DFT results

TaWS3Se [P3m1] by rVV10 → wavenumber of the lowest-lying optical phonon at the Brillouin zone centre (negative if imaginary) 19.91 cm-1
ditantalum silicide [I4/mcm], under biaxial strain of +2.4% in the (110) plane by optB88-vdW → wavenumber of the lowest-lying optical phonon at the Brillouin zone centre (negative if imaginary) 79.51 cm-1
ZnIn2SnN4 [I-4] by PBEsol → wavenumber of the lowest-lying optical phonon at the Brillouin zone centre (negative if imaginary) 124.1 cm-1
Zr4Nb3 [I4/mmm] by PET-OMat-S (machine-learned potential) → wavenumber of the lowest-lying optical phonon at the Brillouin zone centre (negative if imaginary) 32.09 cm-1
BaTa2As2O11 [R-3m] by r2SCAN → wavenumber of the lowest-lying optical phonon at the Brillouin zone centre (negative if imaginary) -82.05 cm-1
Cs3Au3P2 [R-3m], under uniaxial strain of +2.25% in the [11-20] direction by HSE06 → wavenumber of the lowest-lying optical phonon at the Brillouin zone centre (negative if imaginary) 25.05 cm-1
Cs3TlF4 [R3m] by HSE06 → wavenumber of the lowest-lying optical phonon at the Brillouin zone centre (negative if imaginary) 37.26 cm-1
Ga3AlNAs3 [Pm], under biaxial strain of +1% in the (001) plane by LDA → wavenumber of the lowest-lying optical phonon at the Brillouin zone centre (negative if imaginary) 46.46 cm-1